[one-shot HSE06 on r²SCAN+rVV10 orbitals and geometries] 6-cation-layer rutile (P42/mnm) TiO2(110) slab in vacuum, 2×1 cell, bare, doped with 1 Ge for Ti per 38 Å² cell, dopants in the outermost cation layer (remark: not checked against measurements; one-shot gaps come out too wide in this compound; the k-mesh can miss a band edge): electron affinity (face near the dopants) = 4.66 eV, electron affinity (far face) = 4.64 eV, calculated band gap (counting any surface states) = 3.67 eV